Computed values

Crystal & Symmetry & Functional & Result \\
\hline
LaSi2TaO8 & I-4m2, #119 & DFT (PBEsol) & volume 11.7 Å³/atom \\
RuNiAl2 & P4/mmm, #123 & DFT (PBE) & bulk modulus 177 GPa \\